Calculated properties

r2SCAN predicts that TlAlSi2O6 (space group I41/a) has an atomic volume of 15.0 Å^3/atom. r2SCAN predicts that a ZnTi₃N₂(202̄3) slab (space group P6₃/mmc) has a surface energy γ of 1.98 J m⁻². r2SCAN predicts that a Ba₂CrOsO₆(111) slab (space group Fm3̄m) has a surface energy γ of 1.38 J m⁻². phonons at Γ and the response to a field (r²SCAN+rVV10) predicts that SiAsTe (space group Pnna) (temperature: 600, bands: hse06, carriers: electrons, doping: 19) has an ε_s (AMSET input) of 10.7 and an effective PO phonon energy ħω_PO of 15 meV. HSE06, on the structure from r²SCAN, of the electrons alone, at long wavelengths predicts that ZnInF3 (space group P63/mmc) has a HSE06 birefringence of 0.022 and a HSE06 refractive index of 1.850. r2SCAN gives HoGaO3 (space group Pnma) an atomic volume of 10.9 Å^3/atom. r2SCAN gives a Mn₃Ni₂Zn(0001) slab (space group P3̄m1) a surface energy γ of 1.71 J m⁻². time-dependent LDA gives zinc-blende SiC a position of the main maximum of −Im(1/ε) in TD-DFT of 22.4 eV. r2SCAN predicts that Sc4TaN5 (space group I4/m) has a total magnetic moment per atom of 0.00 μ_B/atom. r²SCAN+U predicts that YMoO₃ (space group Pnma) has a total magnetic moment per atom of 0.00 μ_B/atom. r2SCAN predicts that Mg4SnW2O12 (space group R-3) (remark: without LO-TO splitting) has a highest optical phonon frequency at Γ of 838 cm^-1. r²SCANh predicts that Li5Nb5WO18 (space group P1) has a theoretical band gap of 5.17 eV.